When HCOOH* → COOH* + H* on Ru(0001) precovered with 9.8 CO/nm² (1.02 nm² surface supercell) is calculated with rev-vdW-DF2 (remark: not checked against measurements), the ΔE_r (each adsorbed species calculated separately) is -0.02 eV.

When the reaction NHN* → N2* + H* on Mo(110) is calculated with rev-vdW-DF2 (remark: not checked against measurements), the ΔE_r (each adsorbed species calculated separately) is -0.38 eV.